Simulation summary

Calculations on the reaction Si-C + HF → Si-F + H-C of one molecule with one Si-C bond in hydrogenated amorphous silicon carbide (a-SiC:H, 42 at.% H, Si40C44H60 cell) (at one 1.91 Å bond picked for a low product, with the attacked Si bonded to 1 H and 3 C, and the leaving C to 1 H and 3 Si at angles of 101°, 103° and 131° to the bond, in the product) with r2SCAN+rVV10 (remark: the glass is a bond-switching model) yield a Si···C separation of the attacked centre and the leaving atom of 3.53 Å, a d(Si–F) between the attacked atom and the F from the molecule of 1.62 Å, a F–H distance (F from the molecule, H the transferred atom) of 2.32 Å and a r(leaving C···transferred H) of 1.09 Å.
Calculations on the reaction Si-C + NH3 → Si-NH2 + H-C of one molecule with one Si-C bond in SiCO glass without hydrogen (carbon content 9 at.%, represented by Si42C10O64) (at one 2.05 Å bond picked for a low transition state, with the attacked Si bonded to 2 O and 2 C, and the leaving C to 4 Si at angles of 100°, 101° and 113° to the bond, with the molecule beside it, before it reacts) with r2SCAN+rVV10 (remark: the glass is a bond-switching model) yield a Si···C separation of the attacked centre and the leaving atom of 2.18 Å, a d(Si–N) between the attacked atom and the N from the molecule of 2.05 Å, a N–H distance (N from the molecule, H the transferred atom) of 1.02 Å and a r(leaving C···transferred H) of 3.44 Å.
With r2SCAN+rVV10, we obtain for the reaction Si-C + H2S → Si-SH + H-C of one molecule with one Si-C bond in hydrogenated a-SiCN containing 39 atom % H (Si36N22C28H54 supercell) (at one 1.89 Å bond picked for a low transition state and for a low product, with the attacked Si bonded to 1 H, 1 N and 2 C, and the leaving C to 1 H and 3 Si at angles of 90°, 110° and 146° to the bond, at the transition state) (remark: the glass is a bond-switching model) a Si···C separation of the attacked centre and the leaving atom of 2.49 Å, a d(Si–S) between the attacked atom and the S from the molecule of 2.88 Å, a S–H distance (S from the molecule, H the transferred atom) of 2.24 Å and a r(leaving C···transferred H) of 1.11 Å.
With r2SCAN+rVV10, we obtain for the reaction Si-CH3 + HBr → Si-Br + CH4 of one molecule with one Si-CH3 bond in amorphous organosilicate dielectric (SiCOH) averaging 0.67 methyl groups per silicon atom (simulated as Si27C18O45H54) (at one 1.85 Å bond picked for a low product, with the attacked Si bonded to 3 O and 1 C, and the leaving C to 3 H and 1 Si at angles of 111°, 111° and 111° to the bond, with the molecule beside it, before it reacts) (remark: the glass is a bond-switching model) a Si···C separation of the attacked centre and the leaving atom of 1.84 Å, a d(Si–Br) between the attacked atom and the Br from the molecule of 4.01 Å, a Br–H distance (Br from the molecule, H the transferred atom) of 1.44 Å and a r(leaving C···transferred H) of 2.85 Å.